Computed values

compound, space group, method, electron effective mass [electron masses]
Cd4Te2SSe, Cm, sX-LDA, 0.10